Ni3Sn-type Mg3Cd | DFT (PBE) | heat of formation -0.1 eV/atom; vs lab value: formation enthalpy = -22.6 kJ/mol for Mg3Cd (298 K)
HfW3C2 (P63/mmc, No. 194), (0001)-plane biaxial strain: -2% | DFT-LDA | DOS within ~0.4 eV of E_F 0.685 states/eV per atom